Calculated properties

Task: estimate the HSE06 result for monoclinic ordered Ta1.5Nb0.5O5 (space group Cm) (remark: doubtful).
Answer: harmonic mean of the directional hole effective masses 2.054 m_0

Task: estimate the HSE06 result for triclinic NiTa2Cl12 (space group P-1) (-2.4% uniaxial strain along [100]) (remark: doubtful).
Answer: harmonic mean of the directional hole effective masses 1.488 m_0

Task: estimate the rSCAN result for orthorhombic magnesium sesquicarbide (Mg2C3) (space group Pnnm) (+2% biaxial strain in the (001) plane, other dimensions held) (remark: doubtful).
Answer: harmonic mean of the directional hole effective masses 1.243 m_0

Task: estimate the r²SCAN result for tetragonal AuBSe2 (space group I-42d) (remark: doubtful).
Answer: harmonic mean of the directional hole effective masses 0.557 m_0

Q: What does HSE06+D3(BJ) give for monoclinic C6ClI2N3O6 (space group C2) (remark: doubtful)?
A: The harmonic mean of the directional hole effective masses is 4.385 m_0.

Q: What does HSE06 give for CeNF (space group R-3m) (+5.4% shear strain between [1-100] and [0001]) (remark: doubtful)?
A: The harmonic mean of the directional hole effective masses is 1.176 m_0.

Task: estimate the GFN1-xTB (tight binding) result for cubic ordered CuI0.75Cl0.25 (space group P-43m) (-1% biaxial strain in the (001) plane).
Answer: harmonic mean of the directional hole effective masses 1.080 m_0, elastic strain energy 0.834 meV/atom and mean biaxial stress (tension positive) -0.488 GPa

Task: estimate the r²SCAN result for PbTaNO2 (space group P4mm).
Answer: harmonic mean of the directional hole effective masses 0.382 m_0